Task: estimate the HSE06 result for a pair made of C on a lattice site and Sn on a lattice site in silicon.
Answer: net spin moment (charge 0) 0 μB

Task: estimate the HSE06 result for C on Al's site next to a vacancy of O in alpha-Al2O3 (R-3c) (remark: C_Al–v_O can rearrange into a lower defect).
Answer: net spin moment (charge +1) 0 μB

Task: estimate the HSE06 result for a pair made of an In-for-Hf substitution and a La-for-Hf substitution in monoclinic hafnia (P2₁/c, monoclinic) (remark: the host may rearrange around In_Hf–La_Hf(+1); a lower state of In_Hf–La_Hf(+1) may be missing).
Answer: net spin moment (charge +1) 1 μB

Q: What does HSE06 give for S on O's site in wurtzite ZnO (P63mc) (remark: the host may rearrange around S_O(+2))?
A: The net spin moment (charge +2) is 0 μB.